First-principles data

## H-covered Si(001)-2×1, band of the Si-H stretch of SiH bonded to three Si (one mode per cell) at the reacting site before the step H* + H* → H2(g) (at neighbouring atoms of two dimers in one row (Si-H and Sn-H)), 2.4 nm² cell
r2SCAN+rVV10 results
remark: not checked against measurements
IR intensity per cell with the field normal to the surface: 15 km/mol

## SiO2 (amorphous, surface OH: 4.1 nm⁻²), band of the Si-O stretch of OH bonded to Si (mixed with the motion of the slab's own bonds; the lower in wavenumber of 2 such; 4 modes per cell) at the reacting site before the step O-H* + Hf(NEtMe)4 → O-Hf(NEtMe)3* + HNEtMe, 1.5 nm² surface cell
DFT-PBEsol results
remark: not checked against measurements; one small patch, and a learned potential made the glass; rough, from few k-points
per-cell infrared absorption intensity summed over x and y in the surface plane: 580 km/mol

## β-Si3N4(0001) with 6.0 NH2 and 6.0 NH per nm², band of the scissor of NH2 bonded to Si (2 modes per cell) at the reacting site after the step N-H* + Si(nPr)(OMe)3 → N-Si(nPr)(OMe)2* + MeOH, 1.5 nm² cell
DFT-PBEsol results
remark: not checked against measurements; the product may have lower forms; rough, from few k-points
per-cell infrared absorption intensity summed over x and y in the surface plane: 9.5 km/mol